Calculated properties

We ran r²SCAN+rVV10 on monoclinic Cs3Sc2As3 in P2_1/m and found that its Sc-site Vzz is 4.28 ×10²¹ V/m², its (Vxx − Vyy)/Vzz at the Sc site is 0.88, its Sc quadrupolar coupling magnitude is 22.8 MHz and its highest NQR transition frequency for Sc is 4.47 MHz.
When monoclinic Na2MnSnS4 in C2 is calculated with r²SCAN+rVV10, the number of electrons in occupied 3d states per Mn atom is 5.3, the VBM-referenced center of mass of the occupied Mn 3d partial DOS is -2.51 eV, the number of electrons in occupied 5s states per Sn atom is 1.2, the VBM-referenced center of mass of the occupied Sn 5s partial DOS is -8.69 eV, the number of electrons in occupied 5p states per Sn atom is 2.0 and the number of electrons in occupied 3p states per S atom is 4.9.